Simulation summary

r²SCAN run on SrCaF4 [Pnma] finished: density = 4.24 g/cm³, formation energy with respect to competing phases = 48 meV/atom, cohesive energy = 5.43 eV/atom
PBE run on Hg₂ZnTe₂Cl₂ [I2₁2₁2₁, no. 24] finished: density = 5.73 g/cm³, formation energy with respect to competing phases = 47 meV/atom, cohesive energy = 1.87 eV/atom
r²SCAN run on KCo₃Se₆ [Cm, no. 8] finished: density = 4.69 g/cm³, cohesive energy = 3.52 eV/atom, electronic density of states at the Fermi level N(E_F) = 0.477 per eV per atom
r2SCAN+rVV10 run on YPd₂Sb [Fm-3m, no. 225] finished: density = 9.18 g/cm³, formation energy with respect to competing phases = 107 meV/atom, cohesive energy = 4.91 eV/atom, electronic density of states at the Fermi level N(E_F) = 0.29 per eV per atom
r²SCAN run on K₂TaNbSe₆ [Cm, no. 8] finished: density = 4.83 g/cm³, cohesive energy = 4.23 eV/atom, electronic density of states at the Fermi level N(E_F) = 0.06 per eV per atom
r2SCAN+rVV10 run on Ni(NH₃)₂I₂ (diamminenickel(II) iodide) [P2/m, no. 10] finished: density = 3.76 g/cm³, formation energy with respect to competing phases = -22 meV/atom, cohesive energy = 3.31 eV/atom
r2SCAN+U run on Ni₃HfB₂O₈ [P2₁/c, no. 14] finished: density = 6.26 g/cm³, formation energy with respect to competing phases = 85 meV/atom
r²SCAN run on LiPt2P [Fm-3m] finished: density = 13.37 g/cm³, cohesive energy = 4.43 eV/atom, electronic density of states at the Fermi level N(E_F) = 0.724 per eV per atom
r²SCAN run on LaNi₂GaSi [I4mm, no. 107] finished: density = 6.91 g/cm³, cohesive energy = 4.82 eV/atom, electronic density of states at the Fermi level N(E_F) = 0.82 per eV per atom
PBE run on MgF₂ (magnesium difluoride) [P4₂/mmc, no. 131] finished: density = 0.90 g/cm³, formation energy with respect to competing phases = 210 meV/atom, cohesive energy = 4.58 eV/atom; vs observed: MgF2 (P42/mnm): density 3.18 g/cm³ (Irtran-1), cohesive energy 4.91 eV per atom (heats of formation)
r2SCAN+U run on Sr2MnAlO5 [Ima2] finished: density = 4.75 g/cm³, formation energy with respect to competing phases = 1 meV/atom
r²SCAN run on Cs₂NaRuF₆ [Fm-3m, no. 225] finished: density = 4.99 g/cm³, formation energy with respect to competing phases = -9 meV/atom, cohesive energy = 4.05 eV/atom
r2SCAN+rVV10 run on Pb₂ScSbO₆ (lead scandium antimonate) [R3, no. 146] finished: density = 8.47 g/cm³, formation energy with respect to competing phases = 8 meV/atom, cohesive energy = 5.15 eV/atom
r²SCAN run on Li3CrN3 [C2221] finished: density = 2.75 g/cm³, formation energy with respect to competing phases = 131 meV/atom, cohesive energy = 3.84 eV/atom
r²SCAN run on AlHTe [R-3, no. 148] finished: density = 3.39 g/cm³, formation energy with respect to competing phases = 52 meV/atom, cohesive energy = 3.02 eV/atom
r²SCAN run on BaZn₂Sb₂ [I4/mmm, no. 139] finished: density = 6.13 g/cm³, cohesive energy = 2.63 eV/atom, electronic density of states at the Fermi level N(E_F) = 0.06 per eV per atom
r2SCAN+D4 run on N₂S₅O₇ [P1, no. 1] finished: density = 2.18 g/cm³
r²SCAN run on SrSm₂BeO₅ [I4/mcm, no. 140] finished: density = 7.11 g/cm³, formation energy with respect to competing phases = -15 meV/atom
r²SCAN run on CsMnCl₃ (caesium manganese chloride) [R-3m, no. 166] finished: density = 3.50 g/cm³, formation energy with respect to competing phases = -26 meV/atom, cohesive energy = 3.52 eV/atom; vs observed: density 3.49 g/cm³ (CsMnCl3 I (rhombohedral, 9-layer), X-ray density)
r2SCAN+D3 run on Bi2Te2BrCl [Pm] finished: density = 6.37 g/cm³, formation energy with respect to competing phases = 2 meV/atom
PBEsol run on Bi₂O₃ (bismuth sesquioxide) [Pbcn, no. 60] finished: density = 8.99 g/cm³; vs observed: Bi2O3 (bismite, P21/c): density 9.37 g/cm³
r²SCAN run on NaAlGe2O6 [R3] finished: density = 5.08 g/cm³, formation energy with respect to competing phases = 99 meV/atom, cohesive energy = 5.10 eV/atom
PBE run on Li₂SO₄ (dilithium sulfate) [Cmcm, no. 63] finished: density = 2.56 g/cm³, formation energy with respect to competing phases = 59 meV/atom, cohesive energy = 4.53 eV/atom; vs observed: Li2SO4 (P21/c): density 2.22 g/cm³ (298 K)
r2SCAN+U+rVV10 run on Mn3TeCl4 [R-3m] finished: density = 3.82 g/cm³, formation energy with respect to competing phases = 57 meV/atom
r²SCAN run on TlPb2TaSe5 [I4/mcm] finished: density = 7.66 g/cm³, formation energy with respect to competing phases = 152 meV/atom, cohesive energy = 3.73 eV/atom
r²SCAN run on CaBeO₂ [I-42d, no. 122] finished: density = 3.33 g/cm³, formation energy with respect to competing phases = 186 meV/atom, cohesive energy = 5.79 eV/atom
r²SCAN run on Zr2RhH2 [I4/mmm] finished: density = 7.57 g/cm³, formation energy with respect to competing phases = 55 meV/atom, electronic density of states at the Fermi level N(E_F) = 0.63 per eV per atom
r²SCAN run on Na₇Ca₄Bi₅ [I-4, no. 82] finished: density = 4.27 g/cm³, formation energy with respect to competing phases = 16 meV/atom, cohesive energy = 2.45 eV/atom
r2SCAN+U run on LiCo3Ge2O8 [C2/m] finished: density = 5.44 g/cm³
r²SCAN run on CoF₃ (cobaltic fluoride) [C2, no. 5] finished: density = 3.57 g/cm³, formation energy with respect to competing phases = 38 meV/atom, cohesive energy = 3.96 eV/atom; vs observed: CoF3 (R-3c): cohesive energy 3.77 eV per atom (heats of formation); CoF3 (phase not stated): density 3.88 g/cm³ (hexagonal crystals)
r²SCAN run on MnV₂O₆ (manganese(II) metavanadate) [I4/mmm, no. 139] finished: density = 1.67 g/cm³, formation energy with respect to competing phases = 63 meV/atom, cohesive energy = 5.69 eV/atom
r²SCAN run on Tb₂FeSi₂ [C2/m, no. 12] finished: density = 7.30 g/cm³, formation energy with respect to competing phases = 28 meV/atom, electronic density of states at the Fermi level N(E_F) = 0.45 per eV per atom